Calculated properties

compound & symmetry & functional & result \\
\hline
PdCs$_{2}$ClF$_{3}$ & Amm2 & r2SCAN shifted to the HSE06 gap & index of refraction along a at a wavelength of 589 nm 1.56; refractive index along the b axis at 589 nm 1.61; index of refraction for c-polarized light (589 nm) 1.68 \\
C3H4N4 & P21/c & r2SCAN+rVV10 shifted to the HSE06 gap & refractive index along the b axis at 589 nm 1.67; 589 nm index of refraction with vibration direction approximately normal to (100) 1.84; refractive index at 9° from [001] at a wavelength of 589 nm 2.02 \\
monoclinic TmO$_{2}$H & - & r2SCAN shifted to the HSE06 gap & index of refraction at 589 nm for light polarized perpendicular to the ab-plane 1.81; refractive index along the b axis at 589 nm 1.86; index of refraction along a at a wavelength of 589 nm 1.86 \\
YCsTeSe & R3m & r2SCAN+rVV10 shifted to the HSE06 gap & RI at 589 nm (polarization ⊥ c) 2.64; index of refraction for c-polarized light (589 nm) 2.50 \\
C17H16O4S & Cc & r2SCAN+rVV10 shifted to the HSE06 gap & n(589 nm) nearly ⊥ ab 1.70; n (λ = 589 nm, E at 8° to a) 1.80; refractive index along the b axis at 589 nm 1.84 \\
AlSiP$_{3}$ & Pnma & r2SCAN shifted to the HSE06 gap & index of refraction along a at a wavelength of 589 nm 3.87; refractive index along the b axis at 589 nm 3.90; index of refraction for c-polarized light (589 nm) 3.80 \\
rubidium lanthanum magnesium selenide (RbLaMgSe$_{3}$) & Cmcm & r2SCAN+rVV10 shifted to the HSE06 gap & index of refraction along a at a wavelength of 589 nm 2.36; refractive index along the b axis at 589 nm 2.21; index of refraction for c-polarized light (589 nm) 2.32 \\
lead manganese bromide (PbMn$_{5}$Br$_{12}$) & C2/m & r2SCAN+U+rVV10 shifted to the HSE06 gap & index of refraction at 589 nm for light polarized perpendicular to the ab-plane 2.02; refractive index along the b axis at 589 nm 2.08; index of refraction along a at a wavelength of 589 nm 2.08 \\
zinc chromium vanadium oxide (ZnCr$_{2}$VO$_{6}$) & P1 & r2SCAN+U shifted to the HSE06 gap & real part of the refractive index at 589 nm with the electric field 49° off the b axis 2.35; real part of the refractive index at 589 nm with the electric field 43° off the b axis 2.39; n (λ = 589 nm, E at 18° to a) 2.49 \\
cesium gold selenide (CsAuSe) & Cmcm & r2SCAN+rVV10 shifted to the HSE06 gap & index of refraction along a at a wavelength of 589 nm 2.05; refractive index along the b axis at 589 nm 2.39; index of refraction for c-polarized light (589 nm) 2.51 \\
Pb$_{3}$As$_{2}$Te$_{2}$S$_{4}$ & R$\bar{3}$m & r2SCAN shifted to the HSE06 gap+SOC & RI at 589 nm (polarization ⊥ c) 5.85; index of refraction for c-polarized light (589 nm) 5.58 \\
CsHS$_{2}$O$_{6}$F$_{2}$ & C2/c & r2SCAN shifted to the HSE06 gap & refractive index along the b axis at 589 nm 1.49; 589 nm index of refraction with vibration direction approximately normal to (100) 1.49; refractive index at 6° from [001] at a wavelength of 589 nm 1.53 \\
BaZn2Si2O7 & Cmcm & r2SCAN shifted to the HSE06 gap & index of refraction along a at a wavelength of 589 nm 1.67; refractive index along the b axis at 589 nm 1.66; index of refraction for c-polarized light (589 nm) 1.70 \\
cesium gadolinium fluoride (CsGd$_{2}$F$_{7}$) & Cmmm & r2SCAN shifted to the HSE06 gap & index of refraction along a at a wavelength of 589 nm 1.49; refractive index along the b axis at 589 nm 1.48; index of refraction for c-polarized light (589 nm) 1.48 \\
SrP2S6 & C2/c & r2SCAN+rVV10 shifted to the HSE06 gap & 589 nm index of refraction with vibration direction approximately normal to (100) 2.41; refractive index along the b axis at 589 nm 2.43; refractive index at 10° from [001] at a wavelength of 589 nm 2.46 \\
aluminum chromium sulfide (AlCrS$_{3}$) & Cmc2$_{1}$ & r2SCAN+rVV10 shifted to the HSE06 gap & index of refraction along a at a wavelength of 589 nm 2.81; refractive index along the b axis at 589 nm 2.72; index of refraction for c-polarized light (589 nm) 2.89 \\
GeHSe & Immm & r2SCAN+rVV10 shifted to the HSE06 gap & index of refraction along a at a wavelength of 589 nm 9.50; refractive index along the b axis at 589 nm 9.45; index of refraction for c-polarized light (589 nm) 2.92 \\
PaVP$_{2}$O$_{8}$ & P$\bar{3}$m1 & r2SCAN+U shifted to the HSE06 gap & RI at 589 nm (polarization ⊥ c) 1.82; index of refraction for c-polarized light (589 nm) 2.51 \\
Li2PbCuF8 & Cmmm & r2SCAN shifted to the HSE06 gap & index of refraction along a at a wavelength of 589 nm 1.59; refractive index along the b axis at 589 nm 1.50; index of refraction for c-polarized light (589 nm) 1.58 \\
lithium nickel palladium oxide (Li$_{4}$NiPdO$_{6}$) & C2 & r2SCAN+U shifted to the HSE06 gap & index of refraction at 589 nm for light polarized perpendicular to the ab-plane 2.52; refractive index along the b axis at 589 nm 2.76; index of refraction along a at a wavelength of 589 nm 2.78 \\
Sr2P3 & P21/c & r2SCAN+rVV10 shifted to the HSE06 gap & index of refraction along a at a wavelength of 589 nm 3.46; refractive index along the b axis at 589 nm 3.88; index of refraction for c-polarized light (589 nm) 4.16 \\
radium zinc oxide (RaZnO$_{2}$) & P3$_{1}$21 & r2SCAN shifted to the HSE06 gap & RI at 589 nm (polarization ⊥ c) 1.98; index of refraction for c-polarized light (589 nm) 1.99 \\
ErRbP$_{2}$O$_{7}$ & P2$_{1}$/c & r2SCAN shifted to the HSE06 gap & n (λ = 589 nm, E at 15° to a) 1.56; refractive index along the b axis at 589 nm 1.58; refractive index at 31° from [001] at a wavelength of 589 nm 1.58 \\
cesium thallium copper bromide (Cs$_{3}$Tl$_{3}$CuBr$_{8}$) & C2/m & r2SCAN+rVV10 shifted to the HSE06 gap & 589 nm index of refraction with vibration direction approximately normal to (100) 1.81; refractive index at 4° from [001] at a wavelength of 589 nm 1.95; refractive index along the b axis at 589 nm 1.95 \\
cesium sodium vanadium chloride (CsNaVCl$_{6}$) & C2 & r2SCAN+U+rVV10 shifted to the HSE06 gap & refractive index at 30° from [001] at a wavelength of 589 nm 1.80; n (λ = 589 nm, E at 30° to a) 1.83; refractive index along the b axis at 589 nm 1.86 \\
sodium thallium indium bromide (NaTl$_{2}$InBr$_{6}$) & R$\bar{3}$ & r2SCAN+rVV10 shifted to the HSE06 gap & RI at 589 nm (polarization ⊥ c) 2.08; index of refraction for c-polarized light (589 nm) 2.06 \\
Ti$_{3}$CuLa$_{2}$Ca$_{2}$O$_{12}$ & P4/mmm & r2SCAN shifted to the HSE06 gap & RI at 589 nm (polarization ⊥ c) 2.31; index of refraction for c-polarized light (589 nm) 2.16 \\
barium lanthanum neptunium sulfide (Ba$_{2}$LaNpS$_{6}$) & P2$_{1}$/c & r2SCAN+rVV10 shifted to the HSE06 gap & refractive index along the b axis at 589 nm 2.62; n (λ = 589 nm, E at 22° to a) 2.70; refractive index at 12° from [001] at a wavelength of 589 nm 2.80 \\
lithium lead mercury fluoride (Li$_{2}$PbHgF$_{8}$) & C2/m & r2SCAN shifted to the HSE06 gap & refractive index along the b axis at 589 nm 1.55; index of refraction for c-polarized light (589 nm) 1.62; index of refraction along a at a wavelength of 589 nm 1.66 \\
Rb$_{3}$VO$_{8}$C & Cm & r2SCAN shifted to the HSE06 gap & 589 nm index of refraction with vibration direction approximately normal to (100) 1.68; refractive index along the b axis at 589 nm 1.69; refractive index at 4° from [001] at a wavelength of 589 nm 1.72 \\
bismuth chromium hafnium oxide (BiCrHfO$_{6}$) & P4$_{2}$nm & r2SCAN+U shifted to the HSE06 gap & RI at 589 nm (polarization ⊥ c) 2.29; index of refraction for c-polarized light (589 nm) 2.51 \\
CaC$_{2}$O$_{4}$ & Pmna & r2SCAN shifted to the HSE06 gap & index of refraction along a at a wavelength of 589 nm 1.44; refractive index along the b axis at 589 nm 1.53; index of refraction for c-polarized light (589 nm) 1.62 \\